formula	case	functional	remark	electron binding energy of occupied level 6, numbered downward from the highest with degenerate levels taken together [eV]	electron binding energy of occupied level 7, numbered downward from the highest with degenerate levels taken together [eV]	electron binding energy of occupied level 8, numbered downward from the highest with degenerate levels taken together [eV]
gaseous CH2BrI	name: bromoiodomethane	G0W0@ωB97X-D3(BJ)//ωB97X-D3(BJ)	not checked against measurements	20.5	22.9	26.0